{"compound": "alpha-Ti", "space_group": "#194", "method": "DFT-PBE", "density of states within about 0.2 eV of the Fermi level [states/eV per atom]": 1.101, "mean Fermi velocity [10⁵ m/s]": 2.510}
{"compound": "Ti6CN5", "space_group": "#12", "system": "(001) plane strained biaxially by -1.5%", "method": "DFT-PBE", "lattice constant a [Å]": 9.389, "lattice constant b [Å]": 4.192, "lattice constant c [Å]": 6.075, "density [g/cm³]": 5.398, "mean distance to the nearest neighbour [Å]": 2.096, "shortest distance from N to its first shell of neighbours [Å]": 2.096}
{"compound": "Ga3PAs2", "space_group": "P3m1", "method": "GW (G0W0@LDA)", "calculated band gap [eV]": 1.23}
{"compound": "Al3PAsSb", "space_group": "P3m1", "method": "DFT-PBEsol", "shear modulus (Hill average) [GPa]": 36.33, "Young's modulus (Hill average) [GPa]": 92.45, "elastic constant C11 [GPa]": 121.9, "elastic constant C12 [GPa]": 42.31, "elastic constant C13 [GPa]": 36.57}
{"compound": "Ni9Fe2Mn", "space_group": "#123", "method": "DFT-PBE", "lattice constant a [Å]": 3.553, "lattice constant c [Å]": 10.65, "density [g/cm³]": 8.585, "mean distance to the nearest neighbour [Å]": 2.494}
{"compound": "InN", "observed": "band gap 0.7 eV (approximate)", "method": "hybrid DFT (HSE06)", "calculated band gap [eV]": 0.56}
{"compound": "wurtzite MgO", "system": "(11-20) plane strained biaxially by -1.5%", "method": "SCAN", "energy relative to the unstrained cell [meV/atom]": 2.704, "mean in-plane stress, positive in tension [GPa]": -2.141}
{"compound": "ordered Hf0.5Zr0.5N", "space_group": "#123", "method": "WC", "formation energy [eV per atom]": -1.91}
{"compound": "α′-FeCo", "observed": "ordered moment 2.9 μB (for Fe, ordered alloy, neutron diffraction and magnetometer)", "method": "DFT-PBE", "largest spin moment on one atom [μB]": 2.769, "energy relative to the CuPt type structure [meV/atom]": -120.3}
{"compound": "tetragonal TiPbO3", "space_group": "#99", "system": "(110) plane strained biaxially by -1%", "method": "DFT-PBE", "remark": "doubtful: it relaxed to a cell whose proportions differ from the given one's by over 8%", "mean electron effective mass [electron masses]": 0.94}
{"compound": "HfO2", "space_group": "#137", "observed": "HfO2 (phase not stated): smallest direct gap 5.9 eV", "method": "HSE06@PBE", "calculated smallest direct gap [eV]": 6.548}
{"compound": "Sn2Ge5Si5", "space_group": "#6", "method": "MACE-MPA-0 (machine-learned potential)", "bulk modulus [GPa]": 72}
{"compound": "Sn2MgO4", "space_group": "#12", "method": "DFT (r2SCAN)", "remark": "doubtful: it includes the strain energy of another functional's geometry", "energy relative to the Imma structure [meV/atom]": 38.20}
{"compound": "L12 Ru3Nb", "space_group": "#221", "method": "DFT-PBE", "bulk modulus [GPa]": 272}
{"compound": "Mg2PdAg", "space_group": "P4/mmm", "system": "+3.6% biaxial strain in the (110) plane", "method": "DFT-PBE", "density of states within about 0.2 eV of the Fermi level [states/eV per atom]": 0.357, "mean Fermi velocity [10⁵ m/s]": 9.351, "energy relative to the unstrained cell [meV/atom]": 15.41, "mean in-plane stress, positive in tension [GPa]": 3.780}
{"compound": "In4TeSeS2", "space_group": "P3m1", "method": "PET-OMAD-S+D3(BJ) (machine-learned potential)", "elastic constant C44 [GPa]": 13.04}